With r²SCAN-L, we obtain for Rh substituting for Ge in A15 Nb3Ge (Pm-3n) (1 in 8) (remark: doubtful: it includes the strain energy of another functional's geometry) a substitution energy E_sub of -0.1 eV.

With HSE, we obtain for a neutral Te vacancy in Pt2Se3Te (P2/m) (24-atom cell, from the pure elements) (remark: doubtful: it includes the strain energy of another functional's geometry) a formation energy of 1.9 eV.

Calculations on a two-dimensional crystal of Ag2BrCl3 (Pm, #6) (1 layer) with r²SCAN+D3(BJ) (remark: doubtful) yield an E_vac − EF of 7.1 eV.

With rev-vdW-DF2, we obtain for the (11-20) facet of Al2ScYN4 (R3m, #160) (6.2 Å film) an electron affinity (EA) of 2.6 eV.

With HISS, we obtain for the (100) surface of GaAlBAs3 (Imm2) (3.8 Å film) an electron affinity (EA) of 3.5 eV.

With WC, we obtain for the (110) surface of BeHgS2 (I-42d) (3.8 Å film) (remark: doubtful: it includes the strain energy of another functional's geometry) a surface energy per unit area of 0.4 J/m2.

With GGA-PBEsol, we obtain for Al2Cu3Ag (P3m1, #156) a calculated bandgap energy of 0.0 eV.

With GGA-PBEsol, we obtain for Si3Ge2Sn (Cm) (remark: without LO-TO splitting) a highest Γ-point phonon frequency of 465 cm⁻¹.

Calculations on Ca2TeCl2 (P-3m1, #164) with SCAN yield an effective mass of electrons of 0.56 m_0.

Calculations on the (110) facet of TaRb2F2Br4 (C2/m, #12) (11.9 Å film) with GGA-PBEsol yield a calculated bandgap energy of 0.0 eV.

With HSE, we obtain for Ba4SiGe (R-3m, #166) a calculated bandgap energy of 0.4 eV.

With LDA, we obtain for a (100) film of MnPd2Ga (about 8 Å thick ({110} on the underlying tetragonal axes), with In for the outermost Ga) a net magnetization of 1.0 μ_B/atom.

With HSE, we obtain for SnMnSe4 (C2/m, #12) a density of states N(E) averaged over approximately EF ± 0.2 eV of 0.089 states/eV per atom, a spin polarization around the Fermi energy of 82.37 % and a largest single-site spin moment (m_max) of 3.812 μB.

With PET-MAD-S 1.6 (machine-learned potential), we obtain for AlIn4As3Sb2 (Cm, #8) a Debye temperature from elastic constants of 233.7 K.

With GGA-PBEsol, we obtain for Te substituting for Bi (site 2 of 2) in La6As2SbBi3 (P-1) (1 in 9) a density of states N(E) averaged over approximately EF ± 0.4 eV of 0.216 states/eV per atom.

With r²SCAN, we obtain for Na on the vanadium site in orthorhombic perovskite VCaO3 (1 in 8) a density of states N(E) averaged over approximately EF ± 0.4 eV of 0.287 states/eV per atom.